DFT results

[HSE06 on r²SCAN+rVV10 geometries] cubic HfO₂ (111) slab model (space group P-43m, 2 cation layers, no substrate), bare (remark: not checked against measurements): energy of the crystal that it was cut from relative to the bulk monoclinic (P21/c) phase = 183.9 meV per cation
[PBEsol on r²SCAN+rVV10 geometries] freestanding Hf₀.₅Zr₀.₅O₂ membrane with (111) faces and 5 cation layers, derived from the polar oIII polymorph (Pca2_1), polar axis c, Hf and Zr in alternate planes, with 2 × (F⁻ added on the positive face and O replaced by F on the negative face) per 45 Å² cell (remark: not checked against measurements): energy of the crystal that it was cut from relative to the bulk monoclinic (P21/c) phase = 55.2 meV per cation